According to LAK, CsBa₂PBr₂ (space group P-6m2) has a calculated lowest direct bandgap of 1.323 eV.